Simulation summary

Calculations on a film, in (010) orientation, of TiGeSi (approximately 9 Å thick, indexed in the unit cell of the ordered structure) with WC yield a DOS near E$_{F}$ (about ±0.2 eV) of 0.857 states/eV per atom.
With DFT-PBEsol, we obtain for cubic MnZn(110) surface [#221] (10.4 Å thick) a DOS near E$_{F}$ (about ±0.2 eV) of 0.788 states/eV per atom and a maximum spin magnetic moment on a single atom of 3.256 Bohr magnetons.